Computed values

## MgZn₇Se₈ (space group F-43m), Gd_Zn center, ordered alloy, 4b site with 4 Se nearest neighbors at an average distance of 2.47 Å, chemical potentials set to those of the pure elements
rev-vdW-DF2 with HSE06 band edges results
remark: the guest's 4f shell is frozen; not checked against measurements
formation energy with the Fermi level at midgap: -1.54 eV
stable charge state q at midgap E_F: 1 e